Computed values

Formula & Symmetry & Functional & Fröhlich coupling α of the electrons & Binding of the electrons' large polaron [meV] & Mass of the electrons' large polaron [mₑ] & Fröhlich coupling α of the holes & Binding of the holes' large polaron [meV] & Mass of the holes' large polaron [mₑ] \\
\hline
ordered SnTe$_{0.5}$S$_{0.5}$ & Pmn2$_1$ & r2SCAN & 0.44 & 10.2 & 0.326 & 0.41 & 9.5 & 0.246 \\
BiGeAsO$_6$ & P312 & r2SCAN & 1.84 & 111.2 & 0.610 & 2.16 & 132.2 & 0.924 \\